When interstitial I (Iᵢ) diffusion in TiSi₂ (Fddd, orthorhombic) (resting state: I_Si + kicked-out Si, ∥ [001] (fastest direction), cell setting a ≤ b ≤ c, HI/H₂ atmosphere at 1 bar per gas, hypothetical dilute solution without compound formation) is calculated with r2SCAN+rVV10 + harmonic transition-state theory on rescaled r2SCAN geometries and vibrations (remark: not checked against measurements; the small cell strains the interstitial, raising its energy; the small cell strains the saddle, raising its energy; one saddle of the network is mostly a move of host atoms, with an assumed prefactor; one hop wasn't confirmed by a DFT saddle, so a barrier may be higher), the log10 permeability in atoms/(m·s) at 100 °C is -87.8, the log10 permeability in atoms/(m·s) at 400 °C is -41.1 and the log10 permeability in atoms/(m·s) at 800 °C is -19.4.

We ran r2SCAN on Y on Al's site next to interstitial N in wurtzite AlN (P63mc) (charge -1, Cs symmetry, local vibrational mode: the highest of 2) and found that its KE(defect N)/KE(mode) is 0.45, its fraction of the mode's kinetic energy on one N atom 1.49 Å from the defect N atom is 0.45, its fractional contribution to the kinetic energy of the mode from one aluminum atom located 1.75 Å from the defect nitrogen is 0.04, its fractional contribution to the mode kinetic energy from an Al atom in the neighbourhood of the defect is 0.04 and its angle between the c axis and the displacement of the defect N atom is 80 degrees.

When SiH₂I adsorbed on Co/Si-terminated CoSi(100) precovered with 1.9 (EtCp) per nm² (surface cell area 1.56 nm²) is calculated with optB88-vdW//rev-vdW-DF2 (remark: the same calculation in rev-vdW-DF2 missed its lab check on clean surfaces), the formation energy (gas-phase references: SiH₄, HI, H₂) is -2.67 eV.

When a vacancy of Ge in rutile GeO2 (P42/mnm) (net spin 2 μB at charge 0 and 1 μB at charge -1) is calculated with HSE06 (remark: the same atoms are lower as another defect; such values missed their lab check), the reorganization energy in charge state 0, from the optimized geometry of charge state -1 is 1.06 eV, the Huang–Rhys factor S for relaxation in charge state 0 from the geometry of charge state -1 is 23, the effective harmonic phonon energy of the q = 0 potential energy curve in the 0/-1 configuration coordinate diagram is 38 meV, the reorganization energy in charge state -1, from the optimized geometry of charge state 0 is 1.33 eV, the Huang–Rhys factor S for relaxation in charge state -1 from the geometry of charge state 0 is 28 and the effective harmonic phonon energy of the q = -1 potential energy curve in the 0/-1 configuration coordinate diagram is 42 meV.

When the complex formed by a Zn vacancy defect and an Ag-for-Zn substitution (VZn–AgZn) in wurtzite ZnO (charge +1, spin 1, about C1 symmetry, nucleus: O with 3 Zn at 1.92 to 1.93 Å, 3.45 Å from the atom with the most spin) is calculated with HSE06 (remark: the ground state is unsure), the isotropic ¹⁷O hyperfine constant A_iso is -6.05 MHz, the axial component of the ¹⁷O hyperfine tensor, (A∥ − A_iso)/2 is -3.91 MHz, the ¹⁷O quadrupole coupling constant is 2.12 MHz, the EFG asymmetry parameter η is 0.46, the atomic spin population (Voronoi partitioning) is 0.059 electrons and the integrated s spin density inside the atomic PAW sphere is 0.002 electrons.

When a Ga atom (bonded to 4 O; 2.80 Å from the defect) at interstitial H (charge -1; as a hydroxyl; nearest metals Ga at 2.3 Å, Zn at 2.5 Å, Ga at 2.5 Å, Ga at 2.8 Å and Zn at 3.0 Å) in amorphous phase of In-Ga-Zn-O with 1:1:2 cation stoichiometry is calculated with HSE06 on r2SCAN geometries (remark: such values missed their lab check; a learned potential made the glass; metals trap two of the electrons, and in HSE06 such forms are almost never as stable as charge +1; includes a lasting rearrangement of the glass), the ⁷¹Ga NMR quadrupolar coupling parameter C_Q is -13.6 MHz.

When the complex formed by a Si-for-Ga substitution and a Li-for-Zn substitution (SiGa–LiZn) in InGaZnO₄ (P2/m, monoclinic) (cation-ordered cell, M = 1 μB at charge +1, M = 0 μB at charge 0) is calculated with HSE06 (remark: such values missed their lab check), the effective harmonic phonon energy of the q = +1 potential energy curve in the +1/0 configuration coordinate diagram is 24 meV, the reorganization energy in charge state 0, from the optimized geometry of charge state +1 is 1.42 eV, the Huang–Rhys factor S for relaxation in charge state 0 from the geometry of charge state +1 is 42, the effective harmonic phonon energy of the q = 0 potential energy curve in the +1/0 configuration coordinate diagram is 30 meV and the PL FWHM (0 K, electron capture, initial charge +1) is 0.46 eV.

We ran r2SCAN on HSE06 geometries on the complex formed by a Sn-for-Si substitution and a Ge-for-Si substitution (SnSi–GeSi) in alpha-quartz SiO₂ (charge -1, spin 1/2, about C1 symmetry, nucleus: O with 1 Si at 1.59 Å and 1 Sn at 1.97 Å, 1.97 Å from the atom with the most spin) (remark: a lower, rearranged state exists; in a test radical the isotropic part was over 25% off the all-electron value) and found that its isotropic ¹⁷O hyperfine constant A_iso is -38.8 MHz and its axial component of the ¹⁷O hyperfine tensor, (A∥ − A_iso)/2 is -5.73 MHz.